DFT results

| formula | space group | method | result | experiment |
|---|---|---|---|---|
| F6RbScSr | Imma | r²SCAN | magnitude of CQ(Sr) 65.8 MHz; highest zero-field quadrupole resonance frequency of the Sr nuclei 10.2 MHz; EFG Vzz (Sc) 5.80 ×10²¹ V/m²; Sc quadrupolar asymmetry parameter ηQ 0.13; magnitude of CQ(Sc) 30.9 MHz; highest zero-field quadrupole resonance frequency of the Sc nuclei 6.60 MHz | - |
| Li2BeCl4 | I-42m | r²SCAN | Cl 3p orbital occupancy per atom 5.5; Cl 3p-band center vs. VBM (occupied states) -1.22 eV | - |
| Ge2IrPd3 | Ibam | r²SCAN | N(EF) 0.35 per eV per atom | - |
| Ba3Mg3Sr2 | Immm | r²SCAN | elastic stiffness constant C44 6.2 GPa; elastic stiffness constant C55 14.3 GPa; elastic stiffness constant C66 14.1 GPa | - |
| GeInPd2 | P21/m | r²SCAN | cell volume per atom 18.2 A^3/atom | - |
| BrCl3CuRb2 | Aea2 | r2SCAN+U+rVV10 | Cl 3p orbital occupancy per atom 5.7; Cl 3p-band center vs. VBM (occupied states) -1.85 eV | - |
| B6Co4O13 | I-43m | r2SCAN+U | average spin moment ms per Co site including the moments it induces 3 μB | - |
| Li2MnS3 | C2/m | r²SCAN | magnetic moment per atom 0.00 μ_B/atom | - |
| Ti3Te4 | P63/m | r2SCAN+rVV10 | bare plasma frequency ωpl 1.38 eV; vF,rms 2.21 ×10⁵ m/s; resistivity–mean free path product (ρλ) 65.2 ×10⁻¹⁶ Ω m²; ωp,min 0.99 eV; ħω_p (max) 1.94 eV; ρλ product along the best axis 34.2 ×10⁻¹⁶ Ω m² | - |
| Bi2O4Pb | C2/m | r2SCAN+rVV10 | hole effective mass along b 0.78 m₀; hole effective mass at 36° from [101] 1.9 m₀; hole effective mass at 21° from [10−1] 7.7 m₀ | - |
| Br6ReTl | C2/c | r2SCAN+rVV10 | cell volume per atom 30.1 A^3/atom | - |
| P2S8Zr | P-4n2 | r2SCAN+rVV10 | first-neighbor distance r(P–S) 1.99 Å; shortest S–S distance 2.06 Å; first-neighbor distance r(Zr–S) 2.60 Å | - |
| LaSbTe | P4/nmm | r2SCAN+rVV10 | EFG Vzz (La) 2.60 ×10²¹ V/m²; La quadrupolar asymmetry parameter ηQ 0.00; magnitude of CQ(La) 12.9 MHz; highest zero-field quadrupole resonance frequency of the La nuclei 2.77 MHz; EFG Vzz (Sb) -47.0 ×10²¹ V/m²; Sb quadrupolar asymmetry parameter ηQ 0.00 | - |
| AlCd2NaS4 | I-42m | r²SCAN | hole eff. mass (ab plane) 1.3 m₀; hole effective mass along c 0.79 m₀ | - |
| LaO9V3 | C2221 | r²SCAN | effective mass of holes in the a direction 2.0 m₀; hole effective mass along b 2.7 m₀ | - |
| Ga2NiTa6 | P-62m | r²SCAN | DOS(EF) (with SOC) 0.51 per eV per atom | - |
| CaCuLaSe2Te | Cmcm | r2SCAN+rVV10 | effective mass of holes in the a direction 0.27 m₀; hole effective mass along c 1.8 m₀; hole effective mass along b 11 m₀ | - |
| C16H10N4O2 | P-1 | r2SCAN+rVV10 | average electron effective mass 8.10 m₀ | - |
| LiMo2O8Sc | P-3m1 | r²SCAN | ΔE_hull 50 meV atom⁻¹; cohesive energy per atom 5.82 eV per atom; mass per unit volume 3.66 g cm⁻³ | LiMo2O8Sc (phase not stated): density = 3.5 g/cm³ (single crystal) |
| In4Ir2Y3 | P-6 | r²SCAN | avg. Im ε_inter for λ from 800 to 2500 nm 29 | - |
| LaAc2ThP4 | P2/m | r2SCAN+rVV10 | real part of the dielectric constant at a wavelength of 633 nm 9.5; optical dielectric constant (imaginary part, 633 nm) 6.3 | - |
| MgNb2Rh3 | P4/mmm | r²SCAN | unscreened Drude plasma energy 5.65 eV; lowest unscreened intraband plasma energy over electric-field directions 4.94 eV; lowest plasmon energy ħω_pl 12.28 eV; LSPR quality factor −ε′/ε″ (λ = 633 nm) 0.10; total solar absorptance of an opaque surface 36 %; luminous transmittance T_lum for a 10 nm thin film 17 % | - |
| Ba3BeCl18Zr6 | R-3c | r2SCAN+rVV10 | magnitude of CQ(Zr) 47.2 MHz; highest zero-field quadrupole resonance frequency of the Zr nuclei 14.1 MHz | - |
| C13H14Cl2CoN2 | P21/m | r2SCAN+rVV10 | shear modulus of elasticity 3.2 GPa; Young's modulus of elasticity 8.8 GPa; transverse contraction ratio 0.38; mass per unit volume 1.66 g cm⁻³; B 11.9 GPa; universal elastic anisotropy index 3.7 | - |
| IrRuScSn | F-43m | HSE06 | calculated energy band gap 0.00 eV | - |
| Ni3OF5 | P21 | r2SCAN+U shifted to the HSE06 gap | nb(589 nm) 1.71; real part of the refractive index at 589 nm with the electric field 28° off the a axis 1.71; n at 589 nm along the indicatrix axis 32° from the crystallographic c axis 1.77 | - |
| SbAsO4 | P21/c | r²SCAN | first-neighbor distance r(As–O) 1.65 Å; first-neighbor distance r(Sb–O) 2.06 Å | - |
| Ni9ScY2 | R-3m | r²SCAN | shortest Ni–Ni distance 2.39 Å; first-neighbor distance r(Y–Ni) 2.79 Å; first-neighbor distance r(Sc–Ni) 2.81 Å | - |
| Ge4NiPt3Sr2 | P-4m2 | r²SCAN | bare plasma frequency ωpl 4.60 eV; vF,rms 5.84 ×10⁵ m/s; resistivity–mean free path product (ρλ) 13.9 ×10⁻¹⁶ Ω m²; ωp,min 2.84 eV; ħω_p (max) 5.27 eV; ρλ product along the best axis 10.3 ×10⁻¹⁶ Ω m² | - |
| BaCa4Cu2N4 | P4/ncc | r2SCAN+SOC | spin splitting of the valence band 0.00 meV; k-linear spin-splitting coefficient of the valence band 0.00 eV Å; conduction-band spin splitting 0.00 meV; spin-splitting parameter α of the conduction band 0.00 eV Å | - |
| AlMgPdSc | F-43m | r²SCAN | spectral reflectance R(λ) at 450 nm 38 %; spectral reflectance R(λ) at 550 nm 45 %; spectral reflectance R(λ) at 633 nm 59 %; spectral reflectance R(λ) at 650 nm 58 % | - |
| CoH6MgNa | F-43m | HSE06 | calculated minimum vertical gap between the valence and conduction bands 4.66 eV; calculated Eg (with SOC) 4.41 eV | - |